DFT results

Compound, Symmetry, Functional, net magnetization [μB/atom]
orthorhombic sodium palladium boride NaPd2B2, Fddd, r²SCAN, 0.00
Ag5Hg2In5(SO4)12, P2, HSE06, 0.00
Ni2GaAl, Fm-3m, r²SCAN, 0.00
tetragonal strontium beryllium nitride SrBe2N2, P4/mbm, r²SCAN, 0.00
tetragonal PtSnGe2As4, I-42m, HSE06+D3, 0.00
ScGe, Cmcm, PBEsol, 0.00
BiSc2TaO8, Imm2, r2SCAN+rVV10, 0.00
trigonal Hf10InGa3C6Sb, P3m1, PBEsol, 0.00
Mn3CoAs3, Pnma, r²SCAN, 1.74
GeSi4H2, P3m1, r2SCAN+D4, 0.00
rhombohedral Na2Pb2TeSe2, R-3m, r2SCAN+rVV10, 0.00
orthorhombic Sc6Ge7Br, Cmcm, r2SCAN+rVV10, 0.00
monoclinic cesium rubidium cadmium chloride CsRb3Cd4Cl12, Pm, r2SCAN+rVV10, 0.00
Ca3As2S6, P-1, optB86b-vdW, 0.00
rhombohedral RbHf2ZrNbN5, R3m, r²SCAN, 0.00
rhombohedral Sc2ZrTlP2S2, R-3m, r²SCAN, 0.00